{"compound": "calcite calcium carbonate", "system": "at 10 gigapascals", "method": "HSE06@PBE", "calculated min. direct gap [eV]": 7.466}
{"compound": "NaCl-type strontium selenide", "method": "B3PW91", "calculated min. direct gap [eV]": 4.326, "measured": "smallest direct gap = 4.47 eV (NaCl structure, 2 K, at X)"}